Computed values

According to LAK on r2SCAN geometries, a Ga atom (neighbours O at 1.88, 1.95, 2.03 and 2.11 Å; H at 1.55 Å; nearest metal Ga at 3.03 Å; 1.55 Å from the defect) at interstitial H (charge -1; as H on metal; nearest metals Ga at 1.6 Å, Ga at 2.7 Å, Ga at 3.2 Å, Ga at 3.2 Å and Zn at 3.4 Å) in amorphous Ga-Zn-O with Ga:Zn = 5:1 (remark: such values missed their lab check; a learned potential made the glass; usually not the lowest form at this charge; includes a lasting rearrangement of the glass) has a ⁷¹Ga quadrupole coupling constant (C_Q) of -21.8 MHz and an electric field gradient asymmetry parameter of 0.71.
At the r2SCAN level, a Ga atom (neighbours O at 1.82, 1.86 and 1.87 Å; H at 1.59 Å; nearest metal Zn at 3.11 Å; 1.59 Å from the defect) at interstitial H (charge -1; as H on metal; nearest metals Ga at 1.6 Å, Zn at 1.8 Å, Ga at 2.8 Å, Ga at 2.9 Å and In at 3.1 Å) in amorphous In-Ga-Zn-O (In:Ga:Zn = 1:4:1) (remark: such values missed their lab check; a learned potential made the glass; usually not the lowest form at this charge; includes a lasting rearrangement of the glass) shows a ⁷¹Ga quadrupole coupling constant (C_Q) of -12.4 MHz and an electric field gradient asymmetry parameter of 0.49.
At the r2SCAN level, a Ga atom (bonded to 5 O; 2.52 Å from the defect) at interstitial H (charge -1; as a hydroxyl; nearest metals Ga at 2.5 Å, Ga at 2.5 Å, Ga at 2.8 Å, In at 2.8 Å and In at 3.0 Å) in amorphous In-Ga-Zn oxide (In:Ga:Zn = 1:2:1) (remark: such values missed their lab check; a learned potential made the glass; it may ionize in a larger cell; metals trap two of the electrons, and in HSE06 such forms are almost never as stable as charge +1; includes a lasting rearrangement of the glass) shows a ⁷¹Ga quadrupole coupling constant (C_Q) of 23.4 MHz and an electric field gradient asymmetry parameter of 0.09.
According to LAK on r2SCAN geometries, a Ga atom (neighbours O at 1.82, 1.84 and 1.86 Å; H at 1.60 Å; nearest metal Zn at 2.99 Å; 1.6 Å from the defect) at an O vacancy with one H 2.2 Å away (charge -1; as H on metal; the missing O was bonded to 3 Ga; the metals nearest to the vacant site are Ga at 1.6 Å, Ga at 1.6 Å, Ga at 2.5 Å, Ga at 3.2 Å and Ga at 3.3 Å) in amorphous In-Ga-Zn-O (In:Ga:Zn = 1:3:2) (remark: such values missed their lab check; a learned potential made the glass; metals trap two of the electrons, and in HSE06 such forms are almost never as stable as charge +1; the sign means little, as η is near 1) has a ⁷¹Ga quadrupole coupling constant (C_Q) of -8.7 MHz and an electric field gradient asymmetry parameter of 1.
At the LAK on r2SCAN geometries level, a Ga atom (bonded to 4 O at 1.81 to 1.88 Å) in amorphous Ga-Zn oxide (Ga:Zn = 2:1) (defect-free, quenched sample 4) (remark: such values missed their lab check; a learned potential made the glass) shows a ⁷¹Ga quadrupole coupling constant (C_Q) of -17.4 MHz.
At the r2SCAN level, a Ga atom (bonded to 5 O; 2.46 Å from the defect) at interstitial H (charge -1; as H on metal; nearest metals Ga at 1.7 Å, In at 2.1 Å, Ga at 2.5 Å, Ga at 3.1 Å and Ga at 3.4 Å) in amorphous In-Ga-O with In:Ga = 1:2 (remark: such values missed their lab check; a learned potential made the glass; usually not the lowest form at this charge) shows a ⁷¹Ga quadrupole coupling constant (C_Q) of 22.5 MHz and an electric field gradient asymmetry parameter of 0.88.
At the HSE06 on r2SCAN geometries level, a Ga atom (bonded to 5 O; 3.71 Å from the defect) at an O vacancy holding one H (charge +1; as H on metal; the missing O was bonded to 2 In and 2 Ga; nearest metals Ga at 2.0 Å, In at 2.0 Å, In at 2.2 Å, Ga at 2.5 Å and Ga at 3.7 Å) in amorphous In-Ga-O with In:Ga = 2:1 (remark: such values missed their lab check; a learned potential made the glass) shows a ⁷¹Ga quadrupole coupling constant (C_Q) of 12.0 MHz.
According to HSE06 on r2SCAN geometries, a Ga atom (with a share of the trapped electrons; neighbours O at 1.87, 1.90 and 1.93 Å; nearest metal Ga at 2.71 Å; 1.58 Å from the defect) at an O vacancy (charge 0; the missing O was bonded to 2 Ga and 1 Zn; nearest metals Ga at 1.2 Å, Ga at 1.6 Å, Zn at 2.1 Å, Zn at 2.8 Å and Ga at 3.2 Å) in amorphous Ga-Zn-O with Ga:Zn = 1:1 (remark: such values missed their lab check; a learned potential made the glass) has a ⁷¹Ga quadrupole coupling constant (C_Q) of -13.4 MHz and an electric field gradient asymmetry parameter of 0.86.
At the r2SCAN level, a Ga atom (bonded to 4 O; 3.65 Å from the defect) at an O vacancy (charge +2; the missing O was bonded to 2 Ga; nearest metals Ga at 2.7 Å, Ga at 2.7 Å, Ga at 2.9 Å, Ga at 2.9 Å and Ga at 3.4 Å) in amorphous In-Ga-O with In:Ga = 1:5 (remark: such values missed their lab check; a learned potential made the glass; includes a lasting rearrangement of the glass) shows a ⁷¹Ga quadrupole coupling constant (C_Q) of -11.9 MHz and an electric field gradient asymmetry parameter of 0.64.
According to r2SCAN, a Ga atom (bonded to 4 O; 3.74 Å from the defect) at interstitial H (charge -1; as H on metal; nearest metals Ga at 1.5 Å, Ga at 2.4 Å, Ga at 3.1 Å, Ga at 3.2 Å and Ga at 3.3 Å) in Ga2O3 with an amorphous structure (remark: such values missed their lab check; a learned potential made the glass; usually not the lowest form at this charge) has a ⁷¹Ga quadrupole coupling constant (C_Q) of 21.3 MHz and an electric field gradient asymmetry parameter of 0.81.
According to r2SCAN, a Ga atom (bonded to 4 O; 3.89 Å from the defect) at an O vacancy holding one H (charge -1; as H on metal; the missing O was bonded to 1 Ga and 3 Zn; nearest metals Zn at 1.3 Å, Ga at 1.7 Å, Zn at 2.0 Å, Zn at 2.1 Å and Zn at 3.2 Å) in amorphous Ga-Zn oxide (Ga:Zn = 1:2) (remark: such values missed their lab check; a learned potential made the glass; it may ionize in a larger cell; metals trap two of the electrons, and in HSE06 such forms are almost never as stable as charge +1; the sign means little, as η is near 1) has a ⁷¹Ga quadrupole coupling constant (C_Q) of -24.9 MHz and an electric field gradient asymmetry parameter of 0.99.
At the LAK on r2SCAN geometries level, a Ga atom (bonded to 5 O; 3.65 Å from the defect) at interstitial H (charge -1; as H on metal; nearest metals In at 1.8 Å, In at 2.1 Å, Ga at 2.7 Å, In at 3.2 Å and Ga at 3.4 Å) in amorphous In-Ga oxide (In:Ga = 1:1) (remark: such values missed their lab check; a learned potential made the glass; usually not the lowest form at this charge; includes a lasting rearrangement of the glass) shows a ⁷¹Ga quadrupole coupling constant (C_Q) of -11.1 MHz.
At the HSE06 on r2SCAN geometries level, a Ga atom (bonded to 4 O; 3.30 Å from the defect) at interstitial H (charge -1; as a hydroxyl; nearest metals In at 2.5 Å, In at 2.5 Å, Zn at 2.9 Å, In at 2.9 Å and Zn at 3.0 Å) in amorphous In-Ga-Zn-O (In:Ga:Zn = 2:1:3) (remark: such values missed their lab check; a learned potential made the glass; metals trap two of the electrons, and in HSE06 such forms are almost never as stable as charge +1; includes a lasting rearrangement of the glass; the sign means little, as η is near 1) shows a ⁷¹Ga quadrupole coupling constant (C_Q) of -13.4 MHz.
According to LAK on r2SCAN geometries, a Ga atom (bonded to 5 O; to 6 O without the defect; 3.87 Å from the defect) at an O vacancy with one H 2.7 Å away (charge -1; as H on metal; the missing O was bonded to 1 Ga and 2 Zn; the metals nearest to the vacant site are Ga at 1.4 Å, Zn at 1.8 Å, Ga at 2.9 Å, Zn at 3.4 Å and Ga at 3.7 Å) in low-density non-crystalline InGaZnO4 (mass density 5.53 g/cm³) (remark: such values missed their lab check; a learned potential made the glass; metals trap two of the electrons, and in HSE06 such forms are almost never as stable as charge +1) has a ⁷¹Ga quadrupole coupling constant (C_Q) of -27.9 MHz.
At the LAK on r2SCAN geometries level, a Ga atom (bonded to 4 O; 2.63 Å from the defect) at interstitial H (charge -1; as a hydroxyl; nearest metals Zn at 2.4 Å, Zn at 2.4 Å, Ga at 2.6 Å, In at 2.7 Å and Ga at 3.0 Å) in amorphous In-Ga-Zn-O (In:Ga:Zn = 1:3:6) (remark: such values missed their lab check; a learned potential made the glass; metals trap two of the electrons, and in HSE06 such forms are almost never as stable as charge +1; includes a lasting rearrangement of the glass) shows a ⁷¹Ga quadrupole coupling constant (C_Q) of -6.1 MHz.
At the LAK on r2SCAN geometries level, a Ga atom (bonded to 4 O at 1.81 to 1.89 Å) in amorphous In-Ga-Zn-O (In:Ga:Zn = 2:3:1) (defect-free, melt-quenched sample 5) (remark: such values missed their lab check; a learned potential made the glass; the sign means little, as η is near 1) shows a ⁷¹Ga quadrupole coupling constant (C_Q) of 21.1 MHz.
At the r2SCAN with semicore states level, a Ga atom (bonded to 4 O at 1.82 to 1.95 Å) in amorphous In-Ga-O with In:Ga = 3:1 (defect-free, melt-quenched sample 7) (remark: such values missed their lab check; a learned potential made the glass) shows a ⁷¹Ga quadrupole coupling constant (C_Q) of 25.6 MHz.
At the LAK on r2SCAN geometries level, a Ga atom (bonded to 5 O at 1.91 to 2.02 Å) in amorphous In-Ga-Zn-O (In:Ga:Zn = 10:1:1) (defect-free, melt-quenched sample 6) (remark: such values missed their lab check; a learned potential made the glass; the sign means little, as η is near 1) shows a ⁷¹Ga quadrupole coupling constant (C_Q) of 19.0 MHz.
According to HSE06 on r2SCAN geometries, a Ga atom (bonded to 4 O; 3.68 Å from the defect) at interstitial H (charge -1; as H on metal; nearest metals In at 1.8 Å, In at 1.9 Å, Zn at 2.7 Å, Zn at 3.0 Å and In at 3.2 Å) in amorphous In-Ga-Zn-O (In:Ga:Zn = 2:1:1) (remark: such values missed their lab check; a learned potential made the glass; usually not the lowest form at this charge; the sign means little, as η is near 1) has a ⁷¹Ga quadrupole coupling constant (C_Q) of -13.6 MHz.
According to LAK on r2SCAN geometries, a Ga atom (bonded to 5 O at 1.87 to 1.99 Å) in amorphous In-Ga-Zn-O (In:Ga:Zn = 3:2:1) (defect-free, melt-quenched sample 8) (remark: such values missed their lab check; a learned potential made the glass) has a ⁷¹Ga quadrupole coupling constant (C_Q) of -14.0 MHz.